r2SCAN+rVV10 run on Ag2HgGeTe3S (space group Cm) finished: bulk modulus = 39 GPa
r2SCAN+U run on CaCr2(PO4)2 (space group P-1) finished: bulk modulus = 82 GPa
r²SCAN run on CaNbSbO6 (space group P-31c) finished: bulk modulus = 107 GPa
r2SCAN+rVV10 run on Cs3BiO3 (space group P2_13) finished: bulk modulus = 21 GPa